Calculated properties

[rev-vdW-DF2//r2SCAN+rVV10] HfF4(-111), reaction Hf* + 4 F* + 4 SiH4(g) → Hf vacancy + HfH4(g) + 4 SiH3F(g) at a top Hf atom (originally bonded to 6 F), 1.78 nm² cell (remark: r2SCAN+rVV10 missed its lab check on which materials etch): overall energy of reaction per atom etched = 7.36 eV
[r2SCAN+rVV10] fluorine-terminated m-HfO2(-111) with a F surface density of 18.3 nm⁻², reaction Hf* + 4 F* + 2 HCl(g) → Hf vacancy + HfF2Cl2(g) + 2 HF(g) at a top Hf atom (originally bonded to 6 F; already out on the surface, 6.3 Å from its lattice site), for a reconstructed variant of the surface, lateral cell area 1.31 nm² (remark: this method missed its lab check on which materials etch; the surface has many rebuilt forms, and lower ones may exist; the surface is metastable, as it has a lower form): overall energy of reaction per atom etched = 2.96 eV
[RPBE//r2SCAN+rVV10] GaF3(01-12) at its fivefold site, reaction Ga* + 3 F* + 3 Hdmae(g) → Ga vacancy + Ga(dmae)3(g) + 3 HF(g) (dmae = 2-dimethylaminoethoxide) at a top Ga atom (originally bonded to 5 F), 2.01 nm² cell (remark: r2SCAN+rVV10 missed its lab check on which materials etch): overall energy of reaction per atom etched = 2.80 eV